Calculated properties

HSE06@PBE predicts that K4SbTaO6 [P3] (-4.5% uniaxial strain along [0001], other dimensions held) has a calculated band gap of 4.41 eV.
PBEsol predicts that trigonal Ga6P2AsSb3 [No. 156] ([0001], [11-20] shear strain component = +1.5%) has a calculated band gap of 0.00 eV.
PBEsol predicts that trigonal Hf3V3Al6C10 [No. 164] (under biaxial strain of -2.25% in the (0001) plane, other dimensions fixed) has a calculated band gap of 0.00 eV.
LDA predicts that monoclinic ZrTi4N5 [No. 12] (uniaxial strain ∥ [010]: -1%) has a calculated band gap of 0.00 eV.
LDA (VWN) predicts that orthorhombic LuSi [No. 63] has a calculated band gap of 0.00 eV. In experiments on it, the band gap is 0 eV (metallic, no gap).
r²SCAN gives tetragonal FeMn3Zn4 [No. 123] a calculated band gap of 0.00 eV.
r²SCAN gives trigonal TaSn2S3Se3 [No. 156] a calculated band gap of 0.00 eV.
r2SCAN+rVV10 gives 2H-CuInO2 ((0001) plane strained biaxially by -1.2%) a calculated band gap of 0.69 eV.